DFT results

[GGA-PBEsol] Ca2ZrTiO6 [Amm2]: D_calc = 4.056 g/cc, mean NN distance = 2.002 angstrom, lattice constant a = 3.904 angstrom, b lattice parameter = 7.828 angstrom, c = 8.448 angstrom, shortest distance between titanium and a neighbouring atom = 1.780 angstrom
[DFT-LDA] KLaZr2O6 [P4/mmm]: D_calc = 5.568 g/cc, mean NN distance = 2.200 angstrom, lattice constant a = 4.060 angstrom, c = 8.259 angstrom, average of the 6 shortest interatomic distances from the Zr site = 2.058 angstrom
[DFT-LDA] Mn2RuCo [Pmmm]: D_calc = 9.981 g/cc, mean NN distance = 2.430 angstrom, lattice constant a = 2.725 angstrom, b lattice parameter = 4.024 angstrom, c = 4.095 angstrom, average of the 14 shortest interatomic distances from the Ru site = 2.606 angstrom
[r²SCAN] AuNi3Sn4 [Pmma]: D_calc = 9.552 g/cc, mean NN distance = 2.584 angstrom, lattice constant a = 5.241 angstrom, b lattice parameter = 3.989 angstrom, c = 14.10 angstrom, average of the 8 shortest interatomic distances from the Ni site = 2.609 angstrom
[GGA-PBEsol] Zr3SiO8 [P-4m2]: D_calc = 5.609 g/cc, mean NN distance = 1.988 angstrom, lattice constant a = 3.476 angstrom, c = 10.53 angstrom, average of the 4 shortest interatomic distances from the Si site = 1.912 angstrom
[GGA-PBEsol] cubic perovskite cesium cadmium fluoride, -2.4% biaxial strain in the (001) plane: D_calc = 5.841 g/cc, mean NN distance = 2.375 angstrom, d_min(Cd–first shell) = 2.175 angstrom, largest Cd–ligand distance in the first coordination shell = 2.270 angstrom, εzz (z normal to the (001) plane) = 1.862 % [measured: unstrained CsCdF3 (perovskite (cubic), Pm-3m): density 5.639 g/cm³ (298 K, X-ray)]
[GGA-PBEsol] CdBe4S5 [R3m]: D_calc = 3.202 g/cc, mean NN distance = 2.126 angstrom, lattice constant a = 3.526 angstrom, c = 44.61 angstrom, average of the 4 shortest interatomic distances from the Be site = 2.131 angstrom
[GGA-PBE] BeCu3O4 [Cm]: D_calc = 5.364 g/cc, mean NN distance = 1.801 angstrom, lattice constant a = 11.50 angstrom, b lattice parameter = 2.951 angstrom, c = 5.387 angstrom, β angle of the conventional unit cell = 116.7 °